Computed values

Formula	System	Theory	Remark	Bader charge of the attacked Ga [e]	Bader charge of the leaving O [e]	Bader charge of the molecule's N [e]	Bader charge of the transferred H [e]
InGaZnO4 (amorphous)	reaction Ga-O + NH3 → Ga-NH2 + H-O of one molecule with one Ga-O bond, site: 1.84 Å Ga–O bond (typical), attacked Ga CN 4 (O), leaving O with 2 Ga and 1 Zn neighbours at 115° and 122° to the bond, molecule present, not yet reacted	r²SCAN+rVV10	a learned potential made the glass; other bonds change too	1.90	-1.30	-1.38	0.48